Simulation summary

r²SCAN+rVV10 run on triclinic Ag12Zn12In11IrSe36 (P1) finished: bulk elastic modulus = 57 GPa
r2SCAN run on LaNiCd (Cmcm) finished: bulk elastic modulus = 60 GPa
PBEsol run on orthorhombic Th5AsS4 (Immm) finished: bulk elastic modulus = 126 GPa
r²SCAN+rVV10 run on orthorhombic rubidium arsenide (Rb2As3) (Fmmm) finished: bulk elastic modulus = 16 GPa
PBEsol run on hexagonal neodymium vanadium germanide (NdVGe3) (P63/mmc) finished: bulk elastic modulus = 112 GPa
r2SCAN run on monoclinic yttrium scandium oxide (YSc3O6) (P21/m) finished: bulk elastic modulus = 182 GPa
r2SCAN run on La2IrO6 (P21/c) finished: bulk elastic modulus = 81 GPa
PBEsol run on cuspidine-type La4Ga2O9 finished: bulk elastic modulus = 117 GPa